First-principles data

Formula	Symmetry	Theory	Remark	min. optical phonon freq. at Γ (imag. as negative) [cm^-1]
BaZnIn	C2/m	PET-OMat-S (machine-learned potential)	doubtful: it relaxed to a cell whose proportions differ from the given one's by over 8%	42.42
Co<sub>3</sub>GaAl<sub>2</sub>	P4/mmm	HSE06	-	156.8